Calculations on gaseous SiCl (name: chlorosilylidyne radical) with binary-encounter-Bethe (BEB) theory on G0W0 levels//ωB97X-D3(BJ) (remark: not checked against measurements) yield an electron-impact total ionization cross section (TICS) at 8 eV of 0.0912 Å², an electron-impact total ionization cross section (TICS) at 10 eV of 0.502 Å², an electron-impact total ionization cross section (TICS) at 12 eV of 0.902 Å², an electron-impact total ionization cross section (TICS) at 15 eV of 2.10 Å², an electron-impact total ionization cross section (TICS) at 20 eV of 3.98 Å² and an electron-impact total ionization cross section (TICS) at 30 eV of 6.16 Å².

Calculations on gaseous Zn(nBu) (name: butylzinc) with binary-encounter-Bethe (BEB) theory on G0W0 levels//ωB97X-D3(BJ) (remark: not checked against measurements) yield an electron-impact total ionization cross section (TICS) at 8 eV of 0.185 Å², an electron-impact total ionization cross section (TICS) at 10 eV of 0.582 Å², an electron-impact total ionization cross section (TICS) at 12 eV of 1.18 Å², an electron-impact total ionization cross section (TICS) at 15 eV of 2.92 Å², an electron-impact total ionization cross section (TICS) at 20 eV of 6.17 Å² and an electron-impact total ionization cross section (TICS) at 30 eV of 10.8 Å².

Calculations on gaseous ZrFCl (name: chlorofluorozirconium) with binary-encounter-Bethe (BEB) theory on G0W0 levels//ωB97X-D3(BJ) (remark: not checked against measurements) yield an electron-impact total ionization cross section (TICS) at 8 eV of 0.109 Å², an electron-impact total ionization cross section (TICS) at 10 eV of 0.682 Å², an electron-impact total ionization cross section (TICS) at 12 eV of 1.20 Å², an electron-impact total ionization cross section (TICS) at 15 eV of 2.61 Å², an electron-impact total ionization cross section (TICS) at 20 eV of 4.86 Å² and an electron-impact total ionization cross section (TICS) at 30 eV of 7.54 Å².

Calculations on gaseous Pd(OH)(Me-amd) (name: (N,N'-dimethylacetamidinato)(hydroxo)palladium) with binary-encounter-Bethe (BEB) theory on Hartree-Fock orbitals with an ωB97M-V threshold (remark: not checked against measurements) yield an electron-impact total ionization cross section (TICS) at 8 eV of 0.00150 Å², an electron-impact total ionization cross section (TICS) at 10 eV of 0.340 Å², an electron-impact total ionization cross section (TICS) at 12 eV of 0.935 Å², an electron-impact total ionization cross section (TICS) at 15 eV of 2.46 Å², an electron-impact total ionization cross section (TICS) at 20 eV of 6.37 Å² and an electron-impact total ionization cross section (TICS) at 30 eV of 12.7 Å².

Calculations on gaseous Zr(MeCp)Me (name: methyl(methylcyclopentadienyl)zirconium) with binary-encounter-Bethe (BEB) theory on G0W0 levels//ωB97X-D3(BJ) (remark: not checked against measurements) yield an electron-impact total ionization cross section (TICS) at 8 eV of 0.938 Å², an electron-impact total ionization cross section (TICS) at 10 eV of 2.38 Å², an electron-impact total ionization cross section (TICS) at 12 eV of 4.11 Å², an electron-impact total ionization cross section (TICS) at 15 eV of 7.18 Å², an electron-impact total ionization cross section (TICS) at 20 eV of 12.5 Å² and an electron-impact total ionization cross section (TICS) at 30 eV of 19.6 Å².

Calculations on gaseous Sb(SiMe3)2 (name: bis(trimethylsilyl)antimony) with binary-encounter-Bethe (BEB) theory on G0W0 levels//ωB97X-D3(BJ) (remark: not checked against measurements) yield an electron-impact total ionization cross section (TICS) at 8 eV of 0.0575 Å², an electron-impact total ionization cross section (TICS) at 10 eV of 1.32 Å², an electron-impact total ionization cross section (TICS) at 12 eV of 3.23 Å², an electron-impact total ionization cross section (TICS) at 15 eV of 7.07 Å², an electron-impact total ionization cross section (TICS) at 20 eV of 15.1 Å² and an electron-impact total ionization cross section (TICS) at 30 eV of 25.3 Å².

With binary-encounter-Bethe (BEB) theory on G0W0 levels//ωB97X-D3(BJ), we obtain for gaseous Ge(NMe2)4 (name: tetrakis(dimethylamino)germane) (remark: not checked against measurements) an electron-impact total ionization cross section (TICS) at 8 eV of 0.0243 Å², an electron-impact total ionization cross section (TICS) at 10 eV of 1.06 Å², an electron-impact total ionization cross section (TICS) at 12 eV of 2.44 Å², an electron-impact total ionization cross section (TICS) at 15 eV of 5.94 Å², an electron-impact total ionization cross section (TICS) at 20 eV of 14.4 Å² and an electron-impact total ionization cross section (TICS) at 30 eV of 26.7 Å².

Calculations on gaseous InMe(SMe) (name: (methanethiolato)(methyl)indium) with binary-encounter-Bethe (BEB) theory on G0W0 levels//ωB97X-D3(BJ) (remark: not checked against measurements) yield an electron-impact total ionization cross section (TICS) at 8 eV of 0.107 Å², an electron-impact total ionization cross section (TICS) at 10 eV of 0.842 Å², an electron-impact total ionization cross section (TICS) at 12 eV of 2.00 Å², an electron-impact total ionization cross section (TICS) at 15 eV of 4.00 Å², an electron-impact total ionization cross section (TICS) at 20 eV of 7.50 Å² and an electron-impact total ionization cross section (TICS) at 30 eV of 12.0 Å².

With binary-encounter-Bethe (BEB) theory on G0W0 levels//ωB97X-D3(BJ), we obtain for gaseous RhCp(CO)2 (name: dicarbonyl(cyclopentadienyl)rhodium) (remark: not checked against measurements) an electron-impact total ionization cross section (TICS) at 8 eV of 0.0853 Å², an electron-impact total ionization cross section (TICS) at 10 eV of 0.748 Å², an electron-impact total ionization cross section (TICS) at 12 eV of 2.04 Å², an electron-impact total ionization cross section (TICS) at 15 eV of 4.23 Å², an electron-impact total ionization cross section (TICS) at 20 eV of 8.96 Å² and an electron-impact total ionization cross section (TICS) at 30 eV of 16.2 Å².

With binary-encounter-Bethe (BEB) theory on Hartree-Fock orbitals with an ωB97M-V threshold, we obtain for gaseous MoCpF2 (name: (cyclopentadienyl)difluoromolybdenum) (remark: not checked against measurements; a ground state's spin is unsure) an electron-impact total ionization cross section (TICS) at 8 eV of 0.0163 Å², an electron-impact total ionization cross section (TICS) at 10 eV of 0.159 Å², an electron-impact total ionization cross section (TICS) at 12 eV of 0.623 Å², an electron-impact total ionization cross section (TICS) at 15 eV of 1.66 Å² and an electron-impact total ionization cross section (TICS) at 20 eV of 4.45 Å².

With binary-encounter-Bethe (BEB) theory on G0W0 levels//ωB97X-D3(BJ), we obtain for gaseous HfI (name: hafnium monoiodide) (remark: not checked against measurements) an electron-impact total ionization cross section (TICS) at 8 eV of 0.591 Å², an electron-impact total ionization cross section (TICS) at 10 eV of 1.82 Å², an electron-impact total ionization cross section (TICS) at 12 eV of 3.63 Å², an electron-impact total ionization cross section (TICS) at 15 eV of 6.21 Å², an electron-impact total ionization cross section (TICS) at 20 eV of 9.03 Å² and an electron-impact total ionization cross section (TICS) at 30 eV of 11.7 Å².

With binary-encounter-Bethe (BEB) theory on G0W0 levels//ωB97X-D3(BJ), we obtain for gaseous W(CO)(N2) (name: carbonyl(dinitrogen)tungsten) (remark: not checked against measurements; a ground state's spin is unsure) an electron-impact total ionization cross section (TICS) at 8 eV of 0.472 Å², an electron-impact total ionization cross section (TICS) at 10 eV of 1.89 Å², an electron-impact total ionization cross section (TICS) at 12 eV of 3.16 Å², an electron-impact total ionization cross section (TICS) at 15 eV of 4.72 Å², an electron-impact total ionization cross section (TICS) at 20 eV of 7.34 Å² and an electron-impact total ionization cross section (TICS) at 30 eV of 10.9 Å².